monoclinic hafnium oxide, defect pair of fluorine at the oxygen position and aluminum at the hafnium position, charge +1, spin 1/2, on the O site with 3 Hf at a mean 2.08 Å, about C1 symmetry, nucleus: Hf with 7 O at 2.04 to 2.21 Å, 2.21 Å from the atom with the most spin / DD-PBE0 on HSE06 geometries (remark: a lower, rearranged state exists; the isotropic part lacks core polarization) / isotropic ¹⁷⁷Hf hyperfine coupling a -14.0 MHz / axial ¹⁷⁷Hf hyperfine coupling b (A∥ = a + 2b) 0.50 MHz
hafnon (hafnium silicate), defect pair of a hydrogen interstitial and an oxygen vacancy defect, charge -2, spin 1/2, about C1 symmetry, nucleus: Hf with 1 H at 2.02 Å and 7 O at 2.09 to 2.33 Å, 3.13 Å from the atom with the most spin / HSE06 (remark: hardly checked against measurements for such a metal; the orbital term is left out, and may be large; the isotropic part lacks core polarization) / isotropic ¹⁷⁷Hf hyperfine coupling a 72.0 MHz / axial ¹⁷⁷Hf hyperfine coupling b (A∥ = a + 2b) 7.72 MHz
HfZrO4 in Pc, interstitial N, polar orthorhombic phase, Hf and Zr in alternate (001) planes, charge -2, spin 1/2, about C1 symmetry, nucleus: Hf with 8 O at 2.06 to 2.34 Å, 4.07 Å from the atom with the most spin / r2SCAN on HSE06 geometries (remark: this charge is never the stable one; the isotropic part lacks core polarization) / isotropic ¹⁷⁷Hf hyperfine coupling a 30.5 MHz / axial ¹⁷⁷Hf hyperfine coupling b (A∥ = a + 2b) 3.80 MHz